r2SCAN + SOC run on Sb2Se3 (Fdd2, no. 43) (remark: The undoped crystal's own electrons and holes change the coefficient by 10 μV/K or more up to 10¹⁸ per cm³ at 300 K, up to 10¹⁹ at 600 K and up to 10²⁰ at 900 K, and the second set's often at heavier doping and lower temperature too. Those values, of which some even have their sign reversed, hang on the gap, and on giving electrons and holes the same relaxation time. r2SCAN usually makes a gap too narrow. HSE06 gives these bands a gap of 0.39 eV) finished: ni(300 K) = 9.1e+16 cm⁻³, ni(600 K) = 2.7e+18 cm⁻³, ni(900 K) = 1.5e+19 cm⁻³
HSE06 + SOC run on Ca4BiAsO (I4mm) finished: ni(600 K) = 6.2e+13 cm⁻³, ni(900 K) = 9.2e+15 cm⁻³